Q: What does r2SCAN give for CuMoO$_{4}$ [P$\bar{1}$, #2] (at 600 kelvin)?
A: The lattice thermal conductivity (a) is 1.9 W/(m K), the lattice thermal conductivity (b) is 3.3 W/(m K) and the lattice thermal conductivity (c) is 2.6 W/(m K).

Task: estimate the r2SCAN result for WCoP$_{2}$ [P6$_{3}$/mmc, #194] (remark: without LO-TO splitting).
Answer: highest zone-center phonon 398 cm⁻¹

Task: estimate the r2SCAN result for YNiAl [P$\bar{6}$2m, #189].
Answer: phonon energy below which half of the resistivity at 77 K lies 13 meV

Task: estimate the r2SCAN + SOC result for electrons in PrNbO4 [C2/c].
Answer: highest power factor over relaxation time (300 K) 16 ×10¹⁰ W/(m K² s), highest power factor over relaxation time (600 K) 36 ×10¹⁰ W/(m K² s) and highest power factor over relaxation time (900 K) 44 ×10¹⁰ W/(m K² s)